Formula  Space group  Theory  Energy above the convex hull [meV atom⁻¹]  Cohesive energy (E_coh) [eV per atom]  Total DOS at the Fermi energy [per eV per atom]  Bare electronic specific heat coefficient γ [mJ/(mol K²)]  Mass per unit volume [g cm⁻³]  Energy of formation including the spin-orbit interaction [eV per atom]
Ta2AgSe2S4  C2/m  r2SCAN+rVV10  68  4.94  0.29  6.12  6.65  -0.764